| Formula | Space group | Case | Method | Remark | Isotropic hyperfine parameter a for zirconium-91 [MHz] |
|---|---|---|---|---|---|
| HfZrO4 | Pc | Al on Zr's site next to Ti on Hf's site, polar orthorhombic phase, Hf and Zr in alternate (001) planes, charge 0, spin 1/2, about C1 symmetry, nucleus: Zr with 7 O at 2.03 to 2.46 Å, 2.46 Å from the atom with the most spin | PBEsol on HSE06 geometries | a lower, rearranged state exists; the isotropic part is numerically unsure by about 3 MHz; the isotropic part lacks core polarization | 5.22 |
| monoclinic ZrO2 | P21/c | N on O's site next to N on O's site, charge +2, spin 1, on the O site with 3 Zr at a mean 2.09 Å and the O site with 3 Zr at a mean 2.09 Å, about C1 symmetry, nucleus: Zr with 6 O at 2.03 to 2.31 Å and 1 N at 2.35 Å, 3.13 Å from the atom with the most spin | hybrid DFT (HSE06) | the ground state is unsure; the isotropic part is numerically unsure by about 3 MHz; the isotropic part lacks core polarization | -22.2 |